Calculated properties

LAK predicts that Ga incorporated on the Ge sublattice (GaGe) in hexagonal Zr₅Ge₃ (P6₃/mcm, No. 193) (16.7% Ga-doped) has a mean density of states in a window of roughly ±0.4 eV centred on E_F of 0.476 states/eV per atom.
DFT-PBEsol predicts that a neutral Pt vacancy (VPt) (site 1 of 3) in monoclinic Pt₃PdSi₄ (Pm, No. 6) (supercell size: 32 atoms) has a mean density of states in a window of roughly ±0.4 eV centred on E_F of 0.258 states/eV per atom.
optB88-vdW gives Ta incorporated on the Nb sublattice (TaNb) in WC-type niobium nitride (12.5% Ta-doped) a mean density of states in a window of roughly ±0.4 eV centred on E_F of 0.118 states/eV per atom.
GFN1-xTB (tight binding) predicts that Ga incorporated on the Sn sublattice (GaSn) in rhombohedral SnGe₇ (R3m, No. 160) (substituted fraction x = 1/4) has a mean density of states in a window of roughly ±0.4 eV centred on E_F of 0.117 states/eV per atom.
AM05 gives Sb incorporated on the Ge sublattice (SbGe) in tetragonal WGeSi (I4mm, No. 107) (substituted fraction x = 1/9) a mean density of states in a window of roughly ±0.4 eV centred on E_F of 0.198 states/eV per atom.
DFT-r2SCAN gives cubic Sn₄Ge₃C (P4̄3m, No. 215) a mean density of states in a window of roughly ±0.4 eV centred on E_F of 0.131 states/eV per atom.
DFT-r2SCAN gives Pb incorporated on the Cu sublattice (PbCu) in hexagonal CaCuP (P6₃/mmc, No. 194) (substituted fraction x = 1/8) a mean density of states in a window of roughly ±0.4 eV centred on E_F of 0.259 states/eV per atom.
rev-vdW-DF2 gives a neutral Se-on-S antisite in TaMoS2Se2 (P-6m2) (24-atom cell) (remark: doubtful) a mean density of states in a window of roughly ±0.4 eV centred on E_F of 0.383 states/eV per atom.
PW91 predicts that Ruddlesden–Popper Sr₃Ir₂O₇ (Ccce, No. 68) (remark: doubtful) has a mean density of states in a window of roughly ±0.4 eV centred on E_F of 0.520 states/eV per atom.
vdW-DF2 predicts that In substituting for Zn (8-fold site) in V4Zn5 (I4/mmm) (6.67% In) (remark: doubtful: the average over energy may be far from the value at the Fermi level itself, and can even change the other way) has a mean density of states in a window of roughly ±0.4 eV centred on E_F of 0.633 states/eV per atom.
DFT-PBEsol predicts that C incorporated on the N sublattice (CN) in rhombohedral Ga₂NAs (R3m, No. 160) (substituted fraction x = 1/7) has a mean density of states in a window of roughly ±0.4 eV centred on E_F of 0.131 states/eV per atom.
DFT (LDA) predicts that triclinic SnSi (P1, No. 1) has a mean density of states in a window of roughly ±0.4 eV centred on E_F of 0.151 states/eV per atom.